Q: What does DFT-PBE give for MoNbS<sub>3</sub>Se (P3m1, trigonal)?
A: The density of states within about 0.2 eV of the Fermi level is 0.445 states/eV per atom.